DFT results

Task: estimate the r2SCAN result for an O atom (bonded to 2 In and 1 Ga; 3.62 Å from the defect) at an O vacancy (charge +2; the missing O was bonded to 3 In; nearest metals In at 2.2 Å, In at 2.3 Å, In at 2.6 Å, Ga at 3.3 Å and Zn at 3.7 Å) in amorphous InGaZnO4 of low density (4.75 g/cm³) (remark: such values missed their lab check; a learned potential made the glass; includes a lasting rearrangement of the glass).
Answer: quadrupole coupling C_Q of ¹⁷O 5.29 MHz and field-gradient asymmetry η 0.58